Simulation summary

compound  symmetry  theory  size of the spin moment per uranium atom with spin-orbit interaction included [Bohr magnetons]  total spin magnetic moment with spin-orbit coupling [μB per formula unit]
UZn2KCl8  R-3, #148  r2SCAN+U  2.62  2.90